Ce$_2$PH$_2$Cl in #164
functional: r²SCAN
magnetisation μ$_{0M}$: 0.21 T

CrTiO$_4$ in #12
functional: r2SCAN+U
magnetisation μ$_{0M}$: 0.34 T

Ba$_6$Pt$_2$PI$_3$ in #12
functional: r2SCAN+rVV10
magnetisation μ$_{0M}$: 0.020 T
P(E$_F$): 5 %

In$_2$Pu$_2$Br$_7$ in #65
functional: r2SCAN+rVV10
magnetisation μ$_{0M}$: 0.35 T
P(E$_F$): 100 %

Am$_2$Ge in #189
functional: r²SCAN
magnetisation μ$_{0M}$: 2.00 T
P(E$_F$): 98 %

HfFe$_3$Zn$_9$ in #12
functional: r²SCAN
magnetisation μ$_{0M}$: 0.16 T
P(E$_F$): -18 %

Cr$_3$Al in #225
functional: r²SCAN
magnetisation μ$_{0M}$: 0.65 T

UTiF$_7$ in #4
functional: r2SCAN+U
magnetisation μ$_{0M}$: 0.25 T

Co3(C4O4)2(OH)2 in C2/m
functional: r²SCAN
magnetisation μ$_{0M}$: 0.32 T

filled skutterudite EuOs$_4$Sb$_{12}$
functional: r2SCAN+rVV10
magnetisation μ$_{0M}$: 0.17 T
P(E$_F$): 37 %
measured: saturation moment per atom = 0.353 μB (filled skutterudite, single crystal, printed per Eu)

Fe5RuIr6 in Immm
functional: r²SCAN
magnetisation μ$_{0M}$: 0.12 T
P(E$_F$): 4 %

Ca$_7$Ge$_6$ in #62
functional: r²SCAN
magnetisation μ$_{0M}$: 0.018 T
P(E$_F$): -33 %

Rb$_2$InPuCl$_6$ in #14
functional: r2SCAN+rVV10
magnetisation μ$_{0M}$: 0.18 T

ZnPtTaO6 in P42nm
functional: r²SCAN
magnetisation μ$_{0M}$: 0.12 T
P(E$_F$): -71 %

CrMn2Ir5 in Pbam
functional: r²SCAN
magnetisation μ$_{0M}$: 0.24 T
P(E$_F$): 39 %

lindgrenite (Cu$_3$Mo$_2$O$_8$(OH)$_2$)
functional: r2SCAN+U
magnetisation μ$_{0M}$: 0.056 T

Ti$_4$VH$_{10}$ in #87
functional: r²SCAN
magnetisation μ$_{0M}$: 0.29 T
P(E$_F$): 25 %

Mn3Ni12Ge in P4/mmm
functional: r²SCAN
magnetisation μ$_{0M}$: 1.14 T
P(E$_F$): -26 %

MnHf$_3$Te$_8$ in #166
functional: r2SCAN+rVV10
magnetisation μ$_{0M}$: 0.11 T
P(E$_F$): 55 %

Eu$_2$CdP$_2$ in #36
functional: r2SCAN+rVV10
magnetisation μ$_{0M}$: 1.32 T
P(E$_F$): 100 %

Cs$_3$Pu(PO$_4$)$_2$ in #12
functional: r²SCAN
magnetisation μ$_{0M}$: 0.23 T

PdPt$_2$ in #139
functional: r²SCAN
magnetisation μ$_{0M}$: 0.27 T
P(E$_F$): -31 %

VRu2Ir in Ama2
functional: r²SCAN
magnetisation μ$_{0M}$: 0.073 T
P(E$_F$): -2 %

Mg$_2$RuGa$_3$ in #194
functional: r²SCAN
magnetisation μ$_{0M}$: 0.054 T
P(E$_F$): 0.0 %